calcium nitride fluoride in I41/amd; DFT-r2SCAN; net moment 0.00 μB per atom